Relaxed structures from a DFT study of the step H2O(g) → OH* + H* (at two bonded surface atoms (bare Si and bare Si)) on otherwise H-covered Si(110)

They can include metastable forms, forms that only their symmetry keeps from distorting, and reference structures, such as a clean host or a free molecule. Many lattices were held, and may come from another functional. Learned potentials proposed many of the starting structures, and made any amorphous part.

A slab (24 H, 1 O and 60 Si atoms), relaxed in r2SCAN+rVV10 with the first 24 atoms held:
85
Lattice="11.5311 0 0 0 10.8716 0 0 0 20" pbc="T T F"
H 0 0.499 4.75
H 3.844 0.499 4.75
H 7.687 0.499 4.75
H 1.922 3.578 4.75
H 5.766 3.578 4.75
H 9.609 3.578 4.75
H 0 5.934 4.75
H 3.844 5.934 4.75
H 7.687 5.934 4.75
H 1.922 9.014 4.75
H 5.766 9.014 4.75
H 9.609 9.014 4.75
Si 0 1.359 5.967
Si 3.844 1.359 5.967
Si 7.687 1.359 5.967
Si 1.922 2.718 5.967
Si 5.766 2.718 5.967
Si 9.609 2.718 5.967
Si 0 6.795 5.967
Si 3.844 6.795 5.967
Si 7.687 6.795 5.967
Si 1.922 8.154 5.967
Si 5.766 8.154 5.967
Si 9.609 8.154 5.967
Si 0 -0.001 7.878
Si 1.921 4.079 7.878
Si 5.766 4.079 7.877
Si 9.609 4.077 7.879
Si 3.843 5.435 7.878
Si 7.688 5.435 7.88
Si 11.53 5.435 7.879
Si 1.921 9.513 7.879
Si 5.766 9.513 7.879
Si 9.61 9.513 7.879
Si 3.843 10.869 7.877
Si 7.688 10.87 7.878
Si 0 1.36 9.796
Si 3.843 1.358 9.793
Si 7.687 1.359 9.795
Si 1.922 2.717 9.795
Si 5.765 2.713 9.789
Si 9.609 2.718 9.798
Si 3.844 6.797 9.795
Si 7.689 6.794 9.799
Si 11.529 6.795 9.797
Si 1.921 8.152 9.796
Si 5.768 8.153 9.796
Si 9.608 8.156 9.798
Si 0.001 0.004 11.716
Si 7.683 0.008 11.718
Si 1.921 4.075 11.714
Si 5.769 4.065 11.711
Si 9.608 4.075 11.718
Si -0.001 5.434 11.714
Si 3.848 5.427 11.707
Si 7.686 5.434 11.718
Si 1.921 9.513 11.714
Si 5.766 9.514 11.714
Si 9.608 9.52 11.715
Si 3.844 10.87 11.71
Si 3.849 1.362 13.62
Si 7.685 1.372 13.636
Si 11.53 1.37 13.627
Si 1.925 2.703 13.62
Si 5.767 2.719 13.646
Si 9.609 2.712 13.632
Si 3.848 6.81 13.606
Si 7.694 6.804 13.627
Si 11.529 6.804 13.622
Si 1.92 8.144 13.623
Si 5.773 8.146 13.623
Si 9.611 8.151 13.621
H 0.004 0.495 14.838
H 3.835 0.486 14.832
H 7.691 0.487 14.841
H 1.932 3.581 14.832
H 9.617 3.588 14.842
H 3.843 5.935 14.828
H 7.699 5.939 14.844
H 11.528 5.934 14.837
H 1.93 9.012 14.84
H 5.759 9.015 14.839
H 9.614 9.021 14.837
O 5.84 3.659 15.014
H 5.16 4.335 15.117

A slab (24 H, 1 O and 60 Si atoms), relaxed in rev-vdW-DF2 with the first 24 atoms held:
85
Lattice="11.5311 0 0 0 10.8716 0 0 0 20" pbc="T T F"
H 0 0.499 4.75
H 3.844 0.499 4.75
H 7.687 0.499 4.75
H 1.922 3.578 4.75
H 5.766 3.578 4.75
H 9.609 3.578 4.75
H 0 5.934 4.75
H 3.844 5.934 4.75
H 7.687 5.934 4.75
H 1.922 9.014 4.75
H 5.766 9.014 4.75
H 9.609 9.014 4.75
Si 0 1.359 5.967
Si 3.844 1.359 5.967
Si 7.687 1.359 5.967
Si 1.922 2.718 5.967
Si 5.766 2.718 5.967
Si 9.609 2.718 5.967
Si 0 6.795 5.967
Si 3.844 6.795 5.967
Si 7.687 6.795 5.967
Si 1.922 8.154 5.967
Si 5.766 8.154 5.967
Si 9.609 8.154 5.967
Si 0 0.002 7.892
Si 3.843 0 7.89
Si 7.688 0.001 7.891
Si 1.921 4.075 7.892
Si 5.766 4.076 7.89
Si 9.609 4.074 7.892
Si 3.843 5.438 7.891
Si 7.688 5.438 7.893
Si 11.53 5.438 7.892
Si 1.921 9.509 7.892
Si 5.766 9.51 7.892
Si 9.609 9.509 7.892
Si 0 1.358 9.821
Si 3.843 1.355 9.817
Si 7.687 1.357 9.82
Si 1.922 2.719 9.82
Si 5.765 2.715 9.814
Si 9.609 2.72 9.823
Si 3.845 6.793 9.82
Si 7.688 6.79 9.825
Si 11.529 6.793 9.822
Si 1.921 8.153 9.821
Si 5.768 8.154 9.821
Si 9.607 8.157 9.823
Si 3.845 0.001 11.746
Si 3.849 5.429 11.742
Si 0.001 0.007 11.753
Si 7.683 0.011 11.756
Si 1.921 4.071 11.751
Si 5.769 4.059 11.751
Si 9.607 4.071 11.756
Si 7.685 5.437 11.756
Si 11.53 5.437 11.752
Si 1.921 9.509 11.75
Si 5.767 9.509 11.751
Si 9.607 9.516 11.751
Si 3.846 1.355 13.676
Si 7.686 1.365 13.693
Si 11.529 1.365 13.681
Si 1.924 2.707 13.674
Si 5.766 2.717 13.7
Si 9.608 2.716 13.686
Si 3.849 6.805 13.657
Si 7.696 6.799 13.682
Si 11.529 6.8 13.676
Si 1.92 8.148 13.677
Si 5.774 8.15 13.678
Si 9.611 8.157 13.675
H 0.003 0.47 14.893
H 3.831 0.458 14.888
H 7.693 0.46 14.898
H 1.929 3.604 14.888
H 9.619 3.611 14.897
H 3.845 5.909 14.88
H 7.703 5.917 14.902
H 11.527 5.911 14.893
H 1.931 9.035 14.895
H 5.759 9.039 14.895
H 9.615 9.046 14.892
O 5.849 3.673 15.079
H 5.15 4.344 15.189

A slab (24 H, 1 O and 60 Si atoms), relaxed in PBEsol with the first 24 atoms held:
85
Lattice="11.5311 0 0 0 10.8716 0 0 0 20" pbc="T T F"
H 0 0.499 4.75
H 3.844 0.499 4.75
H 7.687 0.499 4.75
H 1.922 3.578 4.75
H 5.766 3.578 4.75
H 9.609 3.578 4.75
H 0 5.934 4.75
H 3.844 5.934 4.75
H 7.687 5.934 4.75
H 1.922 9.014 4.75
H 5.766 9.014 4.75
H 9.609 9.014 4.75
Si 0 1.359 5.967
Si 3.844 1.359 5.967
Si 7.687 1.359 5.967
Si 1.922 2.718 5.967
Si 5.766 2.718 5.967
Si 9.609 2.718 5.967
Si 0 6.795 5.967
Si 3.844 6.795 5.967
Si 7.687 6.795 5.967
Si 1.922 8.154 5.967
Si 5.766 8.154 5.967
Si 9.609 8.154 5.967
Si 1.921 4.078 7.879
Si 5.766 4.079 7.877
Si 9.609 4.076 7.88
Si 3.843 5.435 7.878
Si 7.689 5.436 7.88
Si 11.53 5.436 7.879
Si 1.921 9.512 7.88
Si 5.766 9.513 7.879
Si 9.61 9.512 7.879
Si 0 10.87 7.878
Si 3.843 10.869 7.877
Si 7.689 10.87 7.879
Si 0.001 1.357 9.796
Si 3.843 1.357 9.793
Si 7.688 1.358 9.796
Si 1.922 2.716 9.795
Si 5.765 2.711 9.788
Si 9.61 2.717 9.799
Si 3.845 6.797 9.794
Si 7.689 6.794 9.798
Si 11.529 6.796 9.797
Si 1.921 8.152 9.797
Si 5.768 8.154 9.797
Si 9.607 8.158 9.8
Si 0.002 0.001 11.717
Si 3.844 -0.001 11.711
Si 7.681 0.013 11.724
Si 1.921 4.073 11.714
Si 5.771 4.063 11.71
Si 9.608 4.073 11.719
Si 0 5.433 11.713
Si 3.85 5.424 11.702
Si 7.687 5.434 11.716
Si 1.923 9.508 11.718
Si 5.766 9.515 11.715
Si 9.606 9.522 11.718
Si 3.848 1.364 13.622
Si 7.681 1.379 13.644
Si 11.529 1.369 13.626
Si 1.923 2.702 13.621
Si 9.61 2.712 13.633
Si 3.855 6.803 13.602
Si 7.697 6.802 13.626
Si 11.53 6.8 13.622
Si 1.924 8.135 13.628
Si 5.777 8.145 13.623
Si 9.613 8.15 13.622
Si 5.761 2.73 13.652
H 0.004 0.485 14.848
H 3.832 0.475 14.842
H 1.925 3.589 14.842
H 3.864 5.908 14.831
H 11.524 5.92 14.847
H 7.691 0.481 14.856
H 9.626 3.598 14.853
H 7.696 5.925 14.851
H 1.937 9.011 14.856
H 5.759 9.02 14.851
H 9.617 9.026 14.85
O 5.814 3.691 15.019
H 5.155 4.413 15.053
